Compound, Space group, System, Functional, Remark, Result
"bare CoSi2(111), ending in a Si-Co-Si trilayer", -, "surface Co atom (bonded to 7 Si, and to C of the adsorbate; 0.4 Å below the adsorbate-free surface's top heavy atom) beside intact adsorbed CF2, coverage 0.91 per nm²", PBEsol ΔSCF on r2SCAN+rVV10 geometries, "its lab check passed, but had no case like this; at best metastable, as a reacted form is lower", Co 2p3/2 binding energy shift relative to the substrate peak -0.03 eV
clean (0001) surface of ruthenium, -, "N atom (bonded to 2 C and Si, and to Ru of the surface) of intact adsorbed SiMe3(NMe2), adsorbed at a surface density of 0.99 × 10¹⁴ per cm²", r2SCAN+rVV10, -, nitrogen–carbon bond length 1.48 Å; nitrogen–silicon bond length 1.82 Å; N(adsorbate)-Ru(surface) bond distance 2.35 Å; height above the topmost non-hydrogen atom of the adsorbate-free surface 2.4 Å
"HfO₂ with the monoclinic P21/c structure, La acceptors on 12.5% of the cation sublattice, O-site vacancies (3.12%) providing charge compensation", -, "in-plane cell vectors of the polar phase's (001) plane scaled by 0% biaxial strain, own orientation of lowest energy, one special quasi-random Hf₂₈La₄O₆₂ cell", r2SCAN+rVV10, -, "Z*(La), mean 4.27 e; Z*(Hf), mean 5.09 e; Z*(O), mean -2.57 e"
bare (111)-oriented Cu₂O surface, -, "ordered monolayer of the thiol C11H22S (R-SH → RS* + H*, R = undec-10-enyl, H* on a surface anion)", r2SCAN+rVV10 on rev-vdW-DF2 geometries, "not checked against measurements; a non-stoichiometric surface may be more stable; a small difference, which magnifies errors; at one density or more, the molecules pull a cation off the surface, and may etch it; at one density or more, includes a rearrangement of the surface", reaction energy per additional molecule as coverage goes from 3.23 to 4.84 nm⁻² (negative if favourable) -2.4 eV
"amorphous Si₃N₄, surface groups: 4.3 NH₂/nm² + 4.3 NH/nm²", -, "reaction Mo(CO)6 → Mo(CO)5* + CO, simulation cell cross-section 1.16 nm²", HSE06-D3(BJ)//r2SCAN+rVV10, r2SCAN+rVV10 missed its lab check on barriers; its edge-sharing tetrahedra may be unusually reactive; one patch of a glass that a learned potential made; the slab has a lower form, activation barrier relative to the adsorbed state 1.16 eV; ETS − E(separated reactants) 0.49 eV
α-cristobalite SiO2(101) with 4.9 single silanols per nm², -, "C atom (in C6H20GeHfN3O3; bonded to 3 H and N; one of 6 alike) of the adsorbed product of the step Ge-O-H* + Hf(NMe2)4 → Ge-O-Hf(NMe2)3* + HNMe2 (earlier: GeCl4 binds at O-H and loses Cl as HCl, then H2O replaces the grafted group's Cl with OH, releasing HCl (three times)), coverage 0.61 per nm²", HSE06 ΔSCF on r2SCAN+rVV10 geometries, not checked against measurements; the product may have lower forms, C 1s binding energy minus that of C bonded to 3 H and one N in Hf(NMe2)4 gas -0.37 eV
IGZO (ZnInGaO₄), "R3m, no. 160", "erbium dopant on an indium site, 1 × 10²⁰ neutral defects per cm³, ordered configuration, averaged over crystal directions", PBEsol (partly with r2SCAN force constants) + T-matrix and Boltzmann transport, "the same calculation in r2SCAN missed its lab check; the real, disordered material conducts heat much less well", "κ_lat at 300 K with the defects modeled as pure mass disorder 22.1 W m⁻¹ K⁻¹; κL (300 K, defect IFC perturbation only) 22.6 W m⁻¹ K⁻¹"
pair of neutral Ni and Re atoms in vacuum, -, "head-on impact, CM-frame energies, lowest electronic state obtained", scalar-relativistic MP2, "not checked against measurements; lacks spin-orbit coupling, which matters here; less sure, as one determinant describes the pair poorly; far from CCSD(T), as second order isn't enough", turning-point distance for a collision energy of 1 eV 1.749 Å; turning-point distance for a collision energy of 3 eV 1.637 Å
an isolated pair of neutral Cu and Kr atoms, -, "lowest electronic state found, relative to the separate atoms", scalar-relativistic LDA, not checked against measurements, energy relative to the separated atoms at R = 1.2 Å 42.61 eV; energy relative to the separated atoms at R = 1.3 Å 27.00 eV; energy relative to the separated atoms at R = 1.4 Å 16.96 eV; energy relative to the separated atoms at R = 1.5 Å 10.50 eV; energy relative to the separated atoms at R = 1.6 Å 6.373 eV; energy relative to the separated atoms at R = 1.8 Å 2.135 eV
"In-Ga-Zn oxide (amorphous, 1:3:6 metal atomic ratio)", -, "Zn atom (bonded to 4 O; 3.33 Å from the defect) at interstitial H (charge -1; as H on metal; nearest metals Zn at 1.7 Å, In at 1.8 Å, In at 2.7 Å, Zn at 3.3 Å and In at 3.4 Å)", HSE06 on r2SCAN geometries, such values missed their lab check; a learned potential made the glass; usually not the lowest form at this charge, C_Q (e²qQ/h) of ⁶⁷Zn 32.1 MHz
4H-SiC(0001) with H on all other sites, -, "reaction SiCl2(g) → SiCl2* (addition to dangling bonds; one Si atom bonds to the bare site) at a bare Si atom, with an H-terminated Si neighbour, 0.98 nm² supercell", r2SCAN+rVV10, this method missed its lab check on barriers; no saddle was found, Ea (relative to the path's starting point) 0.00 eV
Ir(MeCp)(chd) adsorbed on Ir(111) precovered with 5.6 CO per nm², -, "1.61 nm² cell, chd: 1,3-cyclohexadiene", rev-vdW-DF2, "this method missed its lab check on clean surfaces; includes a transfer of charge that depends on the cell, and is probably overstated; it binds differently on the clean surface", ΔΔE_ads vs. clean surface (positive = weaker binding) 0.23 eV
gaseous Ir(NH2)⁻, -, "doublet, anion of: amidoiridium", ωB97X-D3(BJ), -, "ω_harm (mode 1 of 6, numbered by increasing wavenumber) 593 cm^-1; ω_harm (mode 2 of 6, numbered by increasing wavenumber) 716 cm^-1; ω_harm (mode 3 of 6, numbered by increasing wavenumber) 832 cm^-1; ω_harm (mode 4 of 6, numbered by increasing wavenumber) 1552 cm^-1; ω_harm (mode 5 of 6, numbered by increasing wavenumber) 3385 cm^-1; ω_harm (mode 6 of 6, numbered by increasing wavenumber) 3466 cm^-1"
solid In(py)Br3, -, "molecular crystal, space group Pbca, 8 formula units per primitive cell", r2SCAN-D4//rev-vdW-DF2, "the same calculation in rev-vdW-DF2 missed its lab check on differences between like compounds; the crystal's structure is less sure, from a coarse mesh", electronic sublimation energy (no vibrational corrections) 110.4 kJ/mol; enthalpy change on sublimation at 298 K 105.0 kJ/mol; D4 dispersion correction to the static sublimation energy 49.0 kJ/mol
bare molybdenum(110), -, "reaction [O]* + MoO2Cl2 → Cl* + [O]MoO2Cl* at a full inhibitor layer of acetic acid (bound by AcOH → C2H3O* + O* + ½ H2; 3.9 per nm²), supercell area 1.54 nm², p_gas = 10 Pa", transition-state theory on rev-vdW-DF2//r2SCAN+rVV10, "not checked against measurements; an unconfirmed saddle; the product can fall back, so it assumes a further step that takes 1 s; with estimated vibrations", "log10(net TOF / s⁻¹) at 250 °C, without competing reactions -4.5; log10(net TOF / s⁻¹) at 400 °C, without competing reactions -5.6; log10(net TOF / s⁻¹) at 550 °C, without competing reactions -7.1"
tantalum disilicide (TaSi₂), "P6₂22, no. 180", Ta on Si's site paired with one Si vacancy, r²SCAN, this method missed its lab check on diffusion in compounds, "migration barrier perpendicular to the c axis 2.49 eV; basal-plane diffusion activation energy Q, E_f + Em, stoichiometric composition at 300 °C 6.44 eV; migration energy along the c axis 1.68 eV; Ea of diffusion along [001], formation energy included, stoichiometric material at 300 °C 5.63 eV"
"H₂/m-HfO₂(1̄11), hydroxylated (terminal OH: 2.3 nm⁻², bridging OH: 2.3 nm⁻², H₂O: 2.3 nm⁻²)", -, "not dissociated, surface concentration 0.76E14 cm-2", r2SCAN+rVV10, -, "Q_Bader(adsorbate), net 0.01 e; E_vac(after adsorption) − E_vac(before adsorption) -0.07 eV"
"wurtzite AlN alloyed with In and Y at 4.17% and 4.17% of the cation sites, respectively", -, "σ = 0, single SQS configuration, Al₄₄In₂Y₂N₄₈", r2SCAN+rVV10, -, average Born dynamical charge of Al transverse to the c axis 2.55 e; mean BEC of Al along c 2.70 e; average Born dynamical charge of In transverse to the c axis 2.64 e; mean BEC of In along c 2.76 e; average Born dynamical charge of Y transverse to the c axis 3.16 e; mean BEC of Y along c 3.38 e
"aqueous conversion of [Fe(C2H6O7P2)(OH)(H2O)3] (octahedral, sextet, ligand bound by 2 phosphoryl O, protonated at alcohol O and phosphoryl O ×2) to [Fe(C2H5O7P2)(H2O)4] (octahedral, sextet, ligand bound by 2 phosphoryl O, protonated at alcohol O and phosphoryl O)", -, "balanced by liquid water; ligand, in any protonation state: 1-hydroxyethane-1,1-diphosphonate", ωB97M-V/SMD//B3LYP-D4 with no outer waters, not checked against measurements, standard-state Gibbs free energy change (25 °C) 11.1 kJ/mol
polar Pca2₁ Hf₀.₅Zr₀.₅O₂ containing Al on 6.25% of cation sites together with compensating O-site vacancies on 1.56% of O sites, -, "(001) layer strained biaxially by +1%, random alloy modelled by a single Hf₁₅Zr₁₅Al₂O₆₃ SQS, no domain walls, long axis as 1 and polarization direction as 3, fluorite taken as the nonpolar reference", r2SCAN+rVV10, -, "clamped-ion piezoelectric coefficient e33 0.53 C/m²; e33 − e33^(0), with e33^(0) the clamped-ion term -2.01 C/m²; elastic constant C33 without internal-strain relaxation 436 GPa"
gaseous Se(NMe2)(OH), -, name: (dimethylamido)(hydroxo)selenium, ωB97M-V//ωB97X-D3(BJ), -, change in cation energy upon geometry optimization from the neutral structure -0.89 eV
"GaEt3 adsorbed on bare cubic TaN(100), distorted", -, "not dissociated, surface concentration 0.65E14 cm-2", r2SCAN+rVV10, "this method missed its lab check; the thin slab distorts; the surface is metastable, as it has a lower form", adsorption energy E_ads (negative = exothermic) -1.96 eV
nitrogen substituting for oxygen in amorphous indium gallium zinc oxide (In:Ga:Zn = 2:2:1), -, "O site, d(O–Ga) = 1.83, 1.87 Å and d(O–In) = 2.19 Å in the pristine structure, EF = E_CBM, chemical potentials from ½N₂ and ½O₂", r²SCAN, "a learned potential made the glass; not checked against measurements, and a related check on crystals missed; one site in one model", ΔEf (charge +1) 5.68 eV; ΔEf (charge -1) 4.55 eV
SrZn₅, "Pnma, no. 62", "r2SCAN-relaxed structure, b < c < a", r2SCAN + SOC, -, areal ballistic conductance for transport normal to the (001) plane 0.368 ×10¹⁵ S/m²; areal ballistic conductance for transport normal to the (100) plane 0.360 ×10¹⁵ S/m²; areal ballistic conductance for transport normal to the (010) plane 0.383 ×10¹⁵ S/m²; areal ballistic conductance for transport normal to the (110) plane 0.376 ×10¹⁵ S/m²; areal ballistic conductance for transport normal to the (101) plane 0.376 ×10¹⁵ S/m²; areal ballistic conductance for transport normal to the (011) plane 0.383 ×10¹⁵ S/m²